Computed values

At the r²SCAN+rVV10//rev-vdW-DF2 level, solid Fe(C5H4Me)2 (molecular crystal, space group P21/c, 4 formula units per primitive cell) (remark: the same calculation in rev-vdW-DF2 missed its lab check on differences between like compounds) shows an electronic sublimation energy (no vibrational corrections) of 96.8 kJ mol⁻¹ and a sublimation enthalpy at 298 K, estimated as the static lattice energy magnitude minus 2RT of 91.9 kJ mol⁻¹.
At the HSE06 ΔSCF on r²SCAN+rVV10 geometries level, a surface O atom (bonded to Ga and 3 In; 2.9 Å below the adsorbate-free surface's top heavy atom) beside reacted HF (split into F (on In and Zn) and H (on O)) on InGaZnO4 (amorphous, bare surface) (coverage 0.86 per nm²) (remark: its lab check passed, but had no case like this; one small patch, and a learned potential made the glass; other products may be lower) shows an O 1s binding energy (referenced to the vacuum level of the adsorbate-free surface, calibrated to one measured line) of 536.49 eV and a XPS chemical shift of O 1s from the substrate component of 0.44 eV.
At the HSE06 level, polar Pca21 ZrO2 containing 6.25 La atoms per 100 cation sites and 1.56 compensating vacancies per 100 O sites (dopants successively filling adjacent cation sheets normal to [001]) (stress-free, Zr30La2O63 cell) (remark: not checked against measurements) shows a Hill bulk modulus, BH of 191 GPa and a polycrystalline shear modulus in the Hill approximation of 96 GPa.
At the r²SCAN (VASP) level, Al substituting for Ge at the (111) coherent twin boundary in germanium [No. 227] (charge 0, with its carrier, as in a heavily doped crystal) shows a relaxation volume at a bulk-like site far from the fault plane of 2.4 Å³.
According to B2GP-PLYP-D3(BJ)//ωB97X-D3(BJ), the gas-phase dissociative ionization e⁻ + InCl2(OtBu) → InCl(OtBu) + Cl⁺ + 2 e⁻ (remark: not checked against measurements) has a thermodynamic threshold energy at 0 K of 16.55 eV.
According to r2SCAN, interstitial O at the perfect screw dislocation in Si [Fd-3m] (Burgers vector 1/2⟨110⟩, line along ⟨110⟩, core structure: glide set, reconstructed with a double period, one defect per 15.4 Å of line) has a nearest-neighbor distance of O in bulk, q = 0 of 1.61 Å, a Löwdin charge of O in the bulk, charge state 0 of -0.81 e and a ΔV_rel (bulk, q = 0) of 12.3 Å³.
At the r2SCAN level, Pca2_1 ZrO2:Ge with 6.25% Ge on the cation sublattice and 3.12% uncompensated O vacancies on the O sublattice (stress-free, one quasi-random Zr30Ge2O62 cell) (remark: not checked against measurements) shows a theoretical bandgap (counting any defect levels) of 2.96 eV.
According to RPBE ΔSCF on r²SCAN+rVV10 geometries, a C atom (bonded to 3 C and Ru; one of 2 alike) of intact adsorbed tricarbonyl(2,3-dimethylbutadiene)ruthenium on Ru(0001) (clean surface) (coverage 0.99 per nm²) (remark: its lab check passed, but had no case like this; at best metastable, as a reacted form is lower; a charge-transfer final state, so the main line may lie higher) has a C 1s core-electron binding energy (CEBE) from EF on a scale anchored to one measured line of 284.81 eV.